DFT results

The (11$\bar{2}$0) surface plane of PdBaAs (P$\bar{6}$m2) (8.6 Å thick layer) was studied in r²SCAN, where its work function equals 3.23 eV.

The (100) surface plane of Al$_3$Ga$_2$Mg$_2$ (C2/m) (4.7 Å thick layer) was studied in r²SCAN, where its work function equals 4.10 eV.

The (110) surface plane of C1b RhMnSb (8.5 Å thick layer) was studied in WC, where its average DOS within approximately ±0.2 eV of the Fermi level equals 0.698 states/eV per atom, its spin polarization near the Fermi level equals -1.41 % and its largest atomic spin magnetic moment equals 3.841 μB.

Within r²SCAN+D3(BJ), Mo$_2$Nb$_2$S$_7$Se (P3m1) is found to have a lattice parameter along the a axis of 3.266 Å and a cell length c of 24.62 Å.

The (001) surface plane of NbScSi (P4/nmm) (14.6 Å thick layer) was studied in PET-OMat-S (machine-learned potential), where its specific surface energy equals 0.90 J m⁻².

The (0001) surface plane of MoW$_2$Ta$_2$ (R$\bar{3}$m) (13.7 Å thick layer) was studied in LDA, where its average DOS within approximately ±0.2 eV of the Fermi level equals 0.789 states/eV per atom.

Within HSE, Zr3Ti3GeSi2 (P-62m) is found to have an average DOS within approximately ±0.4 eV of the Fermi level of 0.432 states/eV per atom.

Within HSE, a neutral Mg vacancy in SrMg3Ag2 (P6/mmm) (36-atom cell) is found to have an average DOS within approximately ±0.4 eV of the Fermi level of 0.449 states/eV per atom.

Within GGA-PBEsol, a film with its surfaces parallel to the (110) planes of Ni$_2$PtCo$_2$ (roughly 7 angstroms thick, using the ordered phase's crystallographic axes) is found to have a work function of 5.11 eV.

The (100) surface of LaNi2SnP (P4/nmm) (10.6 Å film) was studied in HSE, where its work function equals 3.77 eV.

Within HSE, NaK$_3$H$_4$S$_4$ (P1) is found to have a calculated band gap E$_g$ of 4.12 eV.

Within r²SCAN, a bismuth-for-tellurium substitution (site 3 of 8) in VMoW$_2$Te$_8$ (P3m1) (1 out of 24) is found to have a calculated gap between the highest occupied and lowest unoccupied levels of 0.000 eV.

Within HLE16, the (110) surface of Ga2SnTe (I-42d) (10.9 Å film) is found to have a conduction band minimum below the vacuum level of 4.52 eV.

Within GGA-PBEsol, CoCu$_2$Ca$_2$O$_2$S$_2$ (I4/mmm) is found to have a lattice parameter along the a axis of 3.742 Å, a cell length c of 17.64 Å, a density of 4.870 g cm⁻³, a ⟨d$_{NN}$⟩ of 2.224 Å and a mean separation ⟨d⟩ between copper and its 8 closest neighbors of 2.511 Å.

Within r²SCAN+D3(BJ), neutral antisite bismuth on the antimony sublattice (site 2 of 4) in Bi$_2$Sb$_4$SeTe$_8$ (P3m1) (45-atom supercell) is found to have an average outward breathing displacement of the defect's nearest neighbours of 0.061 Å and a maximum change in position of a host atom of 0.105 Å.

Within GGA-PBEsol, a neutral zirconium vacancy in Zn$_3$Ni$_2$PtZr$_3$ (P31m) (27-site supercell, all Δμ = 0 relative to the elemental phases) is found to have a formation energy E$_f$ of 2.32 eV.

Within PET-MAD-S 1.6 (machine-learned potential), AgV$_2$S$_4$ (Imm2) is found to have an atomic volume of 19.3 Å³/atom.

The (110) surface plane of Al$_4$CuAg$_2$ (Imm2) (11.3 Å thick layer) was studied in EAM (force field), where its specific surface energy equals 1.03 J m⁻².

Ag substituting for Ga (site 1 of 3) in Ga7Te10 (R32) (1 in 14) was studied in r²SCAN+rVV10 (remark: doubtful), where its total magnetic moment per cell equals 0.250 μB and its largest atomic spin magnetic moment equals 0.025 μB.

Within r²SCAN+rVV10+SOC, an aluminum-for-gallium substitution (2-fold site) in Ga$_5$Co (I4/mcm) (1 out of 20) (remark: doubtful: it includes the strain energy of another functional's geometry) is found to have a substitutional energy of -0.21 eV.

Within LDA, a neutral Zr vacancy (next to 3 Mg, 12 Ni and 1 Zr) in MgZr3Ni8 (Cm) (36-atom cell) is found to have an average DOS within approximately ±0.4 eV of the Fermi level of 0.823 states/eV per atom.

The (001) surface plane of Au$_2$Ni (C2/m) (20.1 Å thick layer) was studied in GGA-PBEsol, where its average DOS within approximately ±0.2 eV of the Fermi level equals 0.875 states/eV per atom, its spin polarization near the Fermi level equals -42.87 % and its largest atomic spin magnetic moment equals 0.350 μB.

A neutral sulfur vacancy (site 4 of 4) in Sn$_4$S$_4$Se$_3$Te (Pm) (24-site supercell, all Δμ = 0 relative to the elemental phases) was studied in HSE06+D3(BJ) (remark: doubtful: it includes the strain energy of another functional's geometry), where its formation energy E$_f$ equals 2.04 eV.

VNbB$_2$ (Pm) was studied in r²SCAN, where its density equals 6.689 g cm⁻³, its ⟨d$_{NN}$⟩ equals 2.072 Å, its mean separation ⟨d⟩ between niobium and its 7 closest neighbors equals 2.374 Å and its mean separation ⟨d⟩ between vanadium and its 7 closest neighbors equals 2.339 Å.

Within optB88-vdW, a bismuth-for-platinum substitution in A15 PtMo$_3$ (Pm$\bar{3}$n) (1 out of 8) (remark: doubtful: it includes the strain energy of another functional's geometry) is found to have a substitutional energy of 3.05 eV.

A neutral Ge vacancy (6-fold site) in Nb10Ge7 (P-31m) (34-atom cell, Ge-rich) was studied in LDA (remark: doubtful: it includes the strain energy of another functional's geometry), where its formation energy E$_f$ equals 2.04 eV.

Within r²SCAN, InAl3P4 (Pmm2) is found to have a density of 3.065 g cm⁻³, a ⟨d$_{NN}$⟩ of 2.387 Å, a lattice parameter along the a axis of 3.940 Å, a unit-cell edge length b of 7.890 Å, a cell length c of 5.572 Å and a mean separation ⟨d⟩ between phosphorus and its 4 closest neighbors of 2.416 Å.

A neutral Ga vacancy (site 3 of 3) in Ga3AlNAs3 (Pm) (32-atom cell) was studied in LDA, where its calculated gap between the highest occupied and lowest unoccupied levels equals 0.000 eV.

A neutral Sr interstitial in SrMgAg5 (I-4m2) (28-atom cell, from the pure elements) was studied in SevenNet-l3i5 (machine-learned potential), where its formation energy E$_f$ equals 4.08 eV.

Ag$_7$Ni (Fmmm) was studied in PET-OMat-S (machine-learned potential), where its atomic volume equals 16.9 Å³/atom.

Within optB86b-vdW, ZnPd$_6$Zr (P4/mmm) is found to have an average DOS within approximately ±0.4 eV of the Fermi level of 0.641 states/eV per atom.

A neutral hafnium vacancy (site 2 of 3) in W$_3$Ti$_2$Hf$_3$C$_4$ (P3m1) (48-site supercell, all Δμ = 0 relative to the elemental phases) was studied in r²SCAN+SOC (remark: doubtful: it includes the strain energy of another functional's geometry), where its formation energy E$_f$ equals 4.51 eV.